{"formula": "baddeleyite-type hafnium dioxide", "case": "H interstitial migration, path: the lowest for long-range travel within one plane, charge +1", "xc": "HSE06", "remark": "not checked against measurements", "migration energy [eV]": 0.53}
{"formula": "SiFI3 adsorbed on Si-terminated NbSi2(10-12)", "xc": "rev-vdW-DF2", "remark": "this method missed its lab check", "E_ads (negative if bound) [eV]": -0.76, "ΔEf [HF(g)/SiH4(g)/HI(g)/H2(g) reference] [eV]": -3.93}
{"formula": "Pca2₁ ZrO2 with 6.25% Gd on cation sites, compensated by vacancies on 1.56% of O sites", "case": "Zr30Gd2O63 SQS (one configuration), (111) film, in-plane strain +1% biaxial, single domain, long axis labelled 1, polarization axis labelled 3 with its sense taken from the fluorite parent", "xc": "r2SCAN", "remark": "not checked against measurements", "elastic stiffness coefficient c44 (Voigt notation) [GPa]": 71, "elastic stiffness coefficient c55 (Voigt notation) [GPa]": 62, "elastic stiffness coefficient c66 (Voigt notation) [GPa]": 97}
{"formula": "a Si vacancy near the interface of pseudomorphic Si0.75Ge0.25 on Si(001)", "case": "2.1 Å into the Si0.75Ge0.25 from interface 1, at a site bonded to 4 Si", "xc": "HSE06", "remark": "one site in one model", "total spin magnetic moment (q = +2) [Bohr magnetons]": 0.00, "minimum silicon–silicon separation across the vacancy in the +2 charge state [angstrom]": 3.59}
{"formula": "lanthanum replacing hafnium paired with a vacancy of oxygen at the 180-degree domain wall on (100) in polar orthorhombic (Pca21) HfO2", "case": "tetragonal mode preserved across the wall, polar layers in registry, q = +1, defect pair at (0.5, 0, 0.5) and (0.25, -0.25, 0.25) in the nonpolar parent cell, 3-fold coordinated O site, one pair per 51 Å² of wall", "xc": "r2SCAN+rVV10", "remark": "not checked against measurements; the defect changes its form as the wall passes; a layer can be half reversed, so the wall's places are only nominal; the wall slides freely from some places; the fixed cell favours places midway through a step; uncorrected for its images' field, which can attract the wall", "E_bind (defect–wall, positive when attractive) [eV]": 0.364}
{"formula": "the aqueous cleavage of the Si-Si bond of SiHF-Si on an edge of a ten-atom cage cut from silicon and capped with H, as on a (100) face (a cluster model of silicon) by water", "case": "3 further explicit waters, in pure water, associative path", "xc": "B3LYP-D4/C-PCM", "remark": "this method missed its lab check", "free energy rise between the two structures that determine the ωB97M-V barrier (25 °C) [kJ/mol]": 93.3}
{"formula": "amorphous InGaZnO4 (cooled at 270 K/ps)", "case": "Zn atom (bonded to 4 O at 1.93 to 2.00 Å), defect-free, quenched sample 7", "xc": "r2SCAN with semicore states", "remark": "such values missed their lab check; a learned potential made the glass", "⁶⁷Zn NMR quadrupolar coupling parameter C_Q [MHz]": 12.9}
{"formula": "brookite TiO2 with 1 Be for Ti and 1 O vacancy in 16 formula units", "case": "lowest arrangement found, stress-free, space group P1", "xc": "HSE06 on r2SCAN+rVV10 geometries", "remark": "not checked against measurements; the brookite cell is partly reconstructed; the brookite cell's phonons weren't tested", "calculated E_gap [eV]": 3.98}
{"formula": "amorphous In-Ga-Zn oxide (In:Ga:Zn = 2:3:1)", "case": "Ga atom (neighbours O at 1.85, 1.86, 1.86 and 1.86 Å; nearest metal Zn at 2.99 Å; 2.24 Å from the defect) at an O vacancy (charge +2; the missing O was bonded to 1 In, 2 Ga and 1 Zn; nearest metals Ga at 1.9 Å, Ga at 2.2 Å, Zn at 2.3 Å, In at 2.7 Å and Ga at 3.0 Å)", "xc": "HSE06 on r2SCAN geometries", "remark": "such values missed their lab check; a learned potential made the glass", "⁷¹Ga NMR quadrupolar coupling parameter C_Q [MHz]": 17.2, "η (EFG)": 0.72}
{"formula": "theta-aluminium oxide", "sg": "C2/m, No. 12", "case": "Ga at an interstitial site, in the lowest-lying minimum on its diffusion path", "xc": "PBEsol", "remark": "a rival form or path lies close; not checked against measurements", "ΔV_rel (q = +1, EF = EV) [Å³]": 22.0, "defect relaxation volume in charge state +1 at EF = E_CBM [Å³]": 29.2}
{"formula": "Cu_Mo defect in a free-standing 2H-MoSe2 monolayer", "xc": "r2SCAN+rVV10 + spin-orbit coupling", "remark": "such values missed their lab check", "double acceptor level (-1/-2) above Ev [eV]": 1.82, "double acceptor level (-1/-2) below Ec [eV]": -0.35, "(-1/-2) charge transition level relative to the vacuum level [eV]": -3.66}
{"formula": "GaN(0001) having three Ga–OH and one Ga–H2O per four top-layer Ga atoms, with 8.6 Ga–OH per nm² then converted to Ga–Cl", "case": "1.05 nm² surface cell", "xc": "r2SCAN+rVV10", "remark": "a rebuilt layer, which a real surface needn't reach; the polar slab has an unscreened field; the starting surface has a lower form", "Bader charge state (average net charge) of newly added Cl attached to 1 Ga [e]": -0.59, "⟨d(Cl–Ga)⟩ for added Cl bonded to 1 Ga [angstrom]": 2.163}
{"formula": "tetragonal (P42/nmc) Hf0.5Zr0.5O2 co-doped with 12.5 at.% Y and 6.25 at.% W (cation basis)", "case": "cell and ions relaxed to zero stress, single Hf13Zr13Y4W2O64 SQS cell", "xc": "PBEsol", "remark": "not checked against measurements; the tetragonal cell is distorted, and is tetragonal only on average", "mean electronic dielectric constant": 5.31}
{"formula": "aluminum nitride", "case": "N-on-Al antisite defect, charge +3, spin 1/2, about Cs symmetry, nucleus: Al with 4 N at 1.88 to 1.91 Å, 4.77 Å from the atom with the most spin, mean of 2 alike", "xc": "PBEsol on HSE06 geometries", "∫(ρ↑ − ρ↓) dV over the atom's Voronoi cell [electrons]": 0.001}
{"formula": "Σ89 (850)[001] symmetric tilt grain boundary in fcc Cu", "xc": "r2SCAN + Landauer transport", "remark": "this method missed its lab check", "AR [fΩ m²]": 0.128, "electron reflection coefficient R (mean) [%]": 13.0, "Landauer conductance divided by cross-sectional area [×10¹⁵ S/m²]": 1.014}
{"formula": "isolated neutral B–As diatomic system", "case": "lowest state found, E(AB) − E(A) − E(B)", "xc": "scalar-relativistic CCSD(T)", "remark": "not checked against measurements", "interaction energy at a separation of 1.4 Å [eV]": 1.215, "interaction energy at a separation of 1.5 Å [eV]": -0.768, "interaction energy at a separation of 1.6 Å [eV]": -1.832}